Al2O3 (Pna21) by r2SCAN → RMS atomic displacement (Al, a axis, 298 K) 0.057 Å, RMS atomic displacement (Al, b axis, 298 K) 0.059 Å, rms vibrational amplitude of aluminum in the c direction at 298 K 0.059 Å, RMS atomic displacement (O, a axis, 298 K) 0.062 Å, RMS atomic displacement (O, b axis, 298 K) 0.064 Å, rms vibrational amplitude of oxygen in the c direction at 298 K 0.065 Å
perovskite CaIrO3 by r2SCAN → RMS atomic displacement (O, a axis, 298 K) 0.080 Å, RMS atomic displacement (O, b axis, 298 K) 0.082 Å, rms vibrational amplitude of oxygen in the c direction at 298 K 0.079 Å
TiCoP (Pnma) by r2SCAN → RMS atomic displacement (P, a axis, 298 K) 0.056 Å, RMS atomic displacement (P, b axis, 298 K) 0.054 Å, rms vibrational amplitude of phosphorus in the c direction at 298 K 0.059 Å
CaAl2Se2S2 (Cccm) by r2SCAN → RMS atomic displacement (Ca, a axis, 298 K) 0.143 Å, RMS atomic displacement (Ca, b axis, 298 K) 0.116 Å, rms vibrational amplitude of calcium in the c direction at 298 K 0.134 Å, RMS atomic displacement (Al, a axis, 298 K) 0.081 Å, RMS atomic displacement (Al, b axis, 298 K) 0.110 Å, rms vibrational amplitude of aluminum in the c direction at 298 K 0.111 Å
Sr3CoON2 (P4/mmm) by r2SCAN → rms vibrational amplitude of nitrogen in the c direction at 298 K 0.079 Å, square root of the mean-square displacement (MSD) of N along an axis normal to c at 298 K 0.092 Å
C2H10N2O12S4Zn3 (C2/c) by r2SCAN+rVV10 → RMS atomic displacement (N, a axis, 298 K) 0.143 Å, RMS atomic displacement (N, b axis, 298 K) 0.127 Å, rms vibrational amplitude of nitrogen in the c direction at 298 K 0.140 Å, RMS atomic displacement (H, a axis, 298 K) 0.201 Å, RMS atomic displacement (H, b axis, 298 K) 0.189 Å, rms vibrational amplitude of hydrogen in the c direction at 298 K 0.196 Å
Mn2TiTe6 (C2/m) by r2SCAN+rVV10 → RMS atomic displacement (Mn, a axis, 298 K) 0.120 Å, RMS atomic displacement (Mn, b axis, 298 K) 0.116 Å, rms vibrational amplitude of manganese in the c direction at 298 K 0.124 Å, RMS atomic displacement (Ti, a axis, 298 K) 0.147 Å, RMS atomic displacement (Ti, b axis, 298 K) 0.121 Å, rms vibrational amplitude of titanium in the c direction at 298 K 0.156 Å
Mn2Os(CN)6 (P-31m) by r2SCAN → rms vibrational amplitude of manganese in the c direction at 298 K 0.099 Å, square root of the mean-square displacement (MSD) of Mn along an axis normal to c at 298 K 0.096 Å, rms vibrational amplitude of osmium in the c direction at 298 K 0.069 Å, square root of the mean-square displacement (MSD) of Os along an axis normal to c at 298 K 0.083 Å, rms vibrational amplitude of carbon in the c direction at 298 K 0.091 Å, square root of the mean-square displacement (MSD) of C along an axis normal to c at 298 K 0.100 Å